First-principles data

According to a collision-limit estimate on PBE0-D3(BJ), the gas-phase reaction B(NMe2)2(OiPr) → B(NMe2)2 + OiPr (remark: not checked against measurements) has a log10 k_∞ (s⁻¹), upper bound, 200 °C of -35.8, a log10 k_∞ (s⁻¹), upper bound, 300 °C of -26.0 and a log10 k_∞ (s⁻¹), upper bound, 400 °C of -19.1.

At the HSE06 level, the N_O–V_O pair in hexagonal La2O3 (in its lowest form at each charge) (remark: not checked against measurements) shows a relaxation volume in charge state -1 with the Fermi level at the valence band maximum of 10.6 Å³, a relaxation volume for q = -1, E_F at the CBM of 9.8 Å³, a biaxial strain coefficient of the formation energy ((001) plane, tensile strain positive) in charge state -1, Fermi energy at the valence-band maximum of -131 meV/% and a dE^f/dε under [100] uniaxial tension, charge state -1, E_F = E_V of -22 meV/%.

According to ωB97M-V//ωB97X-D3(BJ), gaseous YCl(OiPr) (name: chloro(isopropoxo)yttrium) (remark: not checked against measurements) has an adiabatic ionization energy of 5.84 eV.

According to HSE06, a F_O center in low quartz (SiO2) has a d_NN(F–Si) at q = +1 of 1.73 Å, a displacement of F from the lattice site in charge state +1 of 0.13 Å, a d_NN(F–Si) at q = -1 of 1.70 Å and a displacement of F from the lattice site in charge state -1 of 1.52 Å.

At the r²SCAN level, NaAg2 in Fd-3m, cubic (r2SCAN structure) shows an areal ballistic conductance for transport normal to the (001) plane of 0.556 ×10¹⁵ S/m², an areal ballistic conductance for transport normal to the (110) plane of 0.547 ×10¹⁵ S/m² and an areal ballistic conductance for transport normal to the (111) plane of 0.531 ×10¹⁵ S/m².

According to rev-vdW-DF2, rhodium cluster (n = 3) on a graphene support (unreacted with the surface) (remark: the same calculation in r2SCAN+rVV10 missed its lab check) has an energy of the heaped or upright form less the flat-lying form of 0.25 eV.

At the r²SCAN+rVV10 level, initially bare Si0.5Ge0.5(100), with buckled dimers (p(2×2)), after adsorbing 3.3 HF per nm² (1.23 nm² cell) (remark: from a provisional projection; one random arrangement of the alloy) shows a ⟨ICOHP⟩ before modification (intact back bonds to Ge and Si, surface Si receiving 1 added F) of -5.56 eV and a mean ICOHP of the unbroken Si–Ge and Si–Si backbonds after surface modification (surface Si bound to 1 of the added F atoms) of -5.45 eV.

At the r²SCAN+rVV10//rev-vdW-DF2 level, the elementary step CHCHCHCCH* + * → CHCHCH* + CHC* on Si-terminated NiSi2(111) (remark: not checked against measurements) shows a reaction energy E_rxn, non-interacting separate adsorbates of 0.73 eV.

According to transition-state theory on r²SCAN+rVV10, a single Cu adatom on two layers of pseudomorphic Zn on Cu(111) (remark: not checked against measurements; the adatom is metastable, as it's lower once it enters or rearranges the surface; the added element's arrangement is assumed; only a scale, as the barrier is under 3 kT) has a single-path hopping rate in the most favorable direction at 25 °C of 5.7e+11 s⁻¹, a single-path hopping rate in the most favorable direction at 100 °C of 7.6e+11 s⁻¹, a single-path hopping rate in the most favorable direction at 250 °C of 1e+12 s⁻¹ and a single-path hopping rate in the most favorable direction at 400 °C of 1.3e+12 s⁻¹.

According to LAK on r²SCAN geometries, an O atom (bonded to 1 In, 1 Ga and 1 Zn; 2.74 Å from the defect) at an O vacancy (charge 0; the missing O was bonded to 2 In and 1 Zn; nearest metals In at 1.8 Å, In at 1.8 Å, Zn at 2.9 Å, Zn at 3.4 Å and Ga at 3.6 Å) in amorphous InGaZnO4 (remark: such values missed their lab check; a learned potential made the glass) has a C_Q(¹⁷O) of -3.28 MHz.

According to B2GP-PLYP-D3(BJ)//ωB97X-D3(BJ), the gas-phase dissociation SnMe(NH2)2 → Sn(NH2)2 + CH3 (remark: not checked against measurements) has a bond dissociation energy at 0 K of 0.75 eV.

According to rev-vdW-DF2//r²SCAN+rVV10, atomic H adsorbed on AlN(10-10), with one OH on each top Al and one H on each top N (coverage 1.08 per nm²) (remark: not checked against measurements; the surface is metastable, as it has a lower form) has an adsorption energy E_ads (negative = exothermic) of -0.11 eV and an adsorption energy referenced to half a gas-phase H2 molecule of 2.32 eV.

According to LAK on r²SCAN geometries, an O atom (bonded to 4 In; 2.47 Å from the defect) at an O vacancy (charge +2; the missing O was bonded to 3 In and 1 Zn; nearest metals In at 2.5 Å, In at 2.5 Å, In at 2.6 Å, Zn at 2.7 Å and In at 3.3 Å) in amorphous In-Ga-Zn oxide (In:Ga:Zn = 10:1:1) (remark: such values missed their lab check; a learned potential made the glass) has a C_Q(¹⁷O) of 2.57 MHz.

At the TASK on r²SCAN geometries level, ZnO (P63mc) with Ga on 2.08% of the Zn sites (8.8×10²⁰ cm⁻³) (periodic array of neutral dopants, at the undoped r2SCAN lattice, no spin-orbit coupling) (remark: the same calculation in HSE06 missed its lab check) shows a calculated band-gap change ΔE_g for jellium electron doping of the pure host to the same carrier concentration of -0.045 eV, a blue shift of the absorption edge of the undoped host at the same electron concentration in jellium of 1.059 eV, an optical effective mass m*_opt of the dopant-free host with as many extra electrons and a uniform neutralizing background of 0.431 mₑ and a bare free-carrier plasmon energy of the impurity-free host with the same number of added electrons in jellium of 1.68 eV.

At the PBE0-D3(BJ)//ωB97X-D3(BJ) level, the RuCl2Br + Br⁺ + 2e⁻ channel in the electron ionization of gas-phase RuCl2Br2 (remark: not checked against measurements) shows a thermodynamic threshold (T = 0 K) of 13.72 eV.

At the DD-RSH-CAM + a hydrogenic model with r²SCAN's band mass level, B on Sn's site in alpha-SnO in P4/nmm (remark: an unsure finite-size correction; the host's gap may be too wide; this method missed its lab check) shows a (+/0) CTL above the VBM of 0.49 eV and a (+/0) CTL below the CBM of 0.01 eV.